At the HISS level, Ba1 Ge2 Ni1 [Cmcm, no. 63] shows a density of states within about 0.2 eV of the Fermi level of 0.392 states/eV per atom.
According to r2SCAN, Ag1 Al4 Au3 O8 [Imm2, no. 44] has a mean electron mass of 0.60 electron masses.